DFT results

We ran HSE06 on Zn at a substitutional site (ZnC) in C (space group #227) (overall spin moment 1 μB when the defect charge is -1, 0 μB when it is -2) and found that its mass-weighted displacement ΔQ between the charge states (-1/-2) is 0.59 amu^½ Å and its largest displacement of an atom between the charge states (-1/-2) is 0.06 Å.
We ran HISS on the Zn-vacancy pair (ZnIn–VIn) in bixbyite In2O3 (at In sites with 6 O neighbors (average 2.18 Å) and 6 O neighbors (average 2.19 Å), spin moment 2 μB in the 0 charge state and 1 μB in the -1 charge state) and found that its mass-weighted displacement ΔQ between the charge states (0/-1) is 4.54 amu^½ Å and its largest displacement of an atom between the charge states (0/-1) is 0.57 Å.
We ran DD-r2SCAN on the B-vacancy pair (BC–VSi) in 4H-SiC (space group #186) (Si_h–C_k site pair, total magnetization 0 μ_B (q = +3) and 1 μ_B (q = +2)) (remark: it has rearranged away from the named sites; the spin is unsure; may be a broken-symmetry spin state; one charge is never the lowest (negative U)) and found that its mass-weighted displacement ΔQ between the charge states (+3/+2) is 0.92 amu^½ Å and its largest displacement of an atom between the charge states (+3/+2) is 0.13 Å.
We ran DD-r2SCAN on O at a substitutional site (OSi) in c-Si (overall spin moment 1 μB when the defect charge is +1, 0 μB when it is 0) (remark: it has rearranged away from the named sites) and found that its mass-weighted displacement ΔQ between the charge states (+1/0) is 4.90 amu^½ Å and its largest displacement of an atom between the charge states (+1/0) is 0.57 Å.
When the Sr-Li pair (Sr(Hf)–Li(i)) in monoclinic HfO2 (space group #14) (net spin moment: 1 μB for charge 0, 0 μB for charge -1, metastable defect configuration for charge -1) is calculated with HSE06 (remark: one charge is never the lowest (negative U)), the mass-weighted displacement ΔQ between the charge states (0/-1) is 4.48 amu^½ Å and the largest displacement of an atom between the charge states (0/-1) is 0.32 Å.
When C on N's site next to a vacancy of Al in wurtzite AlN (space group P63mc) (net spin 1 μB at charge +1 and 0 μB at charge 0, in a metastable form at charge +1) is calculated with DD-r2SCAN (remark: it has rearranged away from the named sites; one charge is never the lowest (negative U); the same atoms are lower as another defect), the mass-weighted displacement ΔQ between the charge states (+1/0) is 1.78 amu^½ Å and the largest displacement of an atom between the charge states (+1/0) is 0.19 Å.
We ran DD-r2SCAN on a Ru dopant on a Cd site (RuCd) in cubic CdTe (overall spin moment 4 μB when the defect charge is 0, 3 μB when it is -1) and found that its mass-weighted displacement ΔQ between the charge states (0/-1) is 2.26 amu^½ Å and its largest displacement of an atom between the charge states (0/-1) is 0.05 Å.
When the vacancy-F pair (V(Ga)–F(i)) in hexagonal GaN (overall spin moment 0 μB when the defect charge is -2, 1 μB when it is -3) is calculated with HISS (remark: one charge is never the lowest (negative U)), the mass-weighted displacement ΔQ between the charge states (-2/-3) is 6.53 amu^½ Å and the largest displacement of an atom between the charge states (-2/-3) is 1.29 Å.
When the Se-vacancy pair (SeAs–VAs) in zinc-blende GaAs (space group #216) (overall spin moment 0 μB when the defect charge is 0, 1 μB when it is -1) is calculated with r2SCAN (remark: one charge is never the lowest (negative U); the same atoms are lower as another defect; it has rearranged away from the named sites), the mass-weighted displacement ΔQ between the charge states (0/-1) is 17.22 amu^½ Å and the largest displacement of an atom between the charge states (0/-1) is 1.75 Å.
We ran HSE06 on interstitial H near the interface of Hf0.5Zr0.5O2/SiO2 on Si(001) (2.1 Å into the amorphous SiO2 from interface 2, the first interface of SiO2 with Hf0.5Zr0.5O2, bonded to 1 O at charge +1, bonded to 1 Hf at charge -1) (remark: one site in one model; not converged with the cell's size; this method missed its lab check; includes rebonding) and found that its mass-weighted displacement ΔQ between the charge states (+1/-1) is 12.1 amu^½ Å.
When a Pd dopant on a Ga site (PdGa) in CuAu-I ordered In0.5Ga0.5As (space group #115) (overall spin moment 0 μB when the defect charge is +1, 1 μB when it is 0) is calculated with r2SCAN, the mass-weighted displacement ΔQ between the charge states (+1/0) is 1.12 amu^½ Å and the largest displacement of an atom between the charge states (+1/0) is 0.04 Å.
We ran r2SCAN on the C-vacancy pair (CAl–VO) in corundum (Al2O3) (overall spin moment 1 μB when the defect charge is 0, 2 μB when it is -1) (remark: it has rearranged away from the named sites; one charge is never the lowest (negative U); the same atoms are lower as another defect) and found that its mass-weighted displacement ΔQ between the charge states (0/-1) is 3.54 amu^½ Å and its largest displacement of an atom between the charge states (0/-1) is 0.69 Å.
When Zr on Si's site next to a vacancy of O in α-quartz SiO2 (space group P3221) (net spin 0 μB at charge 0 and 1 μB at charge -1) is calculated with DD-r2SCAN, the mass-weighted displacement ΔQ between the charge states (0/-1) is 2.34 amu^½ Å and the largest displacement of an atom between the charge states (0/-1) is 0.20 Å.
When a regular Si atom (as a self-trapping site) near the interface of amorphous HfO2 on amorphous SiO2 (2.9 Å into the amorphous SiO2 from interface 1, at a site bonded to 4 O) is calculated with HSE06 (remark: one site in one model; one charge is only metastable; a nearby site is lower; not converged with the cell's size; this method missed its lab check; includes rebonding), the mass-weighted displacement ΔQ between the charge states (0/-2) is 12.3 amu^½ Å.
We ran HSE06 on H_i near a-Al2O3 on β-Ga2O3(-201) (amorphous Al2O3 layer, 4.7 Å away from interface 1, bonded to 1 oxygen when the charge is +1 and to 2 aluminum when it is -1) (remark: one site in one model; one charge is only metastable; the glass itself may hold the carrier; its depth differs with its charge; this method missed its lab check; includes rebonding) and found that its mass-weighted displacement ΔQ between the charge states (+1/-1) is 7.3 amu^½ Å.
When the vacancy-H pair (V(In)–H(i)) in indium gallium zinc oxide (InGaZnO4) (space group #10) (ordered cation arrangement, at the In site with 6 O nearest neighbours, mean distance 2.19 Å, net magnetization 1 μB in charge state -1 and 0 μB in charge state -2) is calculated with HSE06, the mass-weighted displacement ΔQ between the charge states (-1/-2) is 2.96 amu^½ Å and the largest displacement of an atom between the charge states (-1/-2) is 0.19 Å.
When the Mg-H pair (Mg(Si)–H(i)) in β-Si3N4 (space group #176) (net spin moment: 1 μB for charge 0, 0 μB for charge -1, metastable defect configuration for charge 0) is calculated with HSE06, the mass-weighted displacement ΔQ between the charge states (0/-1) is 1.05 amu^½ Å and the largest displacement of an atom between the charge states (0/-1) is 0.09 Å.
We ran HISS on a Ru dopant on a Ti site (RuTi) in tetragonal SrTiO3 (space group #140) (overall spin moment 1 μB when the defect charge is -1, 0 μB when it is -2) (remark: depends on the cell's size; may include a distortion of the host itself) and found that its mass-weighted displacement ΔQ between the charge states (-1/-2) is 1.82 amu^½ Å and its largest displacement of an atom between the charge states (-1/-2) is 0.08 Å.
We ran r2SCAN on B-site Cu in cubic boron nitride (spin magnetic moments of 1 and 0 μB in charge states -1 and -2, respectively) and found that its mass-weighted displacement ΔQ between the charge states (-1/-2) is 0.47 amu^½ Å and its largest displacement of an atom between the charge states (-1/-2) is 0.04 Å.
When the C-H pair (C(O)–H(i)) in beta-Ga2O3 (O site, CN = 3 (Ga), d_avg = 1.91 Å, M = 1 μB (q = +2), 0 μB (q = +1), metastable at q = +1) is calculated with DD-r2SCAN (remark: it has rearranged away from the named sites; one charge is never the lowest (negative U)), the mass-weighted displacement ΔQ between the charge states (+2/+1) is 3.43 amu^½ Å and the largest displacement of an atom between the charge states (+2/+1) is 0.57 Å.
When a C dopant on an O site (CO) in B1 MgO (net spin moment: 1 μB for charge +3, 2 μB for charge +2, metastable defect configuration for charge +2) is calculated with HSE06 (remark: it has rearranged away from the named sites; one charge is never the lowest (negative U)), the mass-weighted displacement ΔQ between the charge states (+3/+2) is 2.80 amu^½ Å and the largest displacement of an atom between the charge states (+3/+2) is 0.38 Å.
We ran DD-r2SCAN on an O antisite on the N site (ON) in sinoite (Si2N2O) (overall spin moment 0 μB when the defect charge is +1, 1 μB when it is 0) (remark: one charge is never the lowest (negative U)) and found that its mass-weighted displacement ΔQ between the charge states (+1/0) is 5.31 amu^½ Å and its largest displacement of an atom between the charge states (+1/0) is 0.91 Å.
When Zn_Al near the a-Al2O3/a-InGa3Zn2O8 interface (at a depth of 0.7 Å in amorphous Al2O3 from interface 1, 6-fold coordinated by O) is calculated with HSE06 (remark: one site in one model; the glass itself may hold the carrier; involves a charge at which the stack's own anions bond to each other; not converged with the cell's size; this method missed its lab check; includes rebonding), the mass-weighted displacement ΔQ between the charge states (+1/0) is 5.6 amu^½ Å.
We ran HISS on F on O's site next to a vacancy of Zn in wurtzite ZnO (space group P63mc) (net spin 2 μB at charge +1 and 1 μB at charge 0) and found that its mass-weighted displacement ΔQ between the charge states (+1/0) is 2.82 amu^½ Å and its largest displacement of an atom between the charge states (+1/0) is 0.18 Å.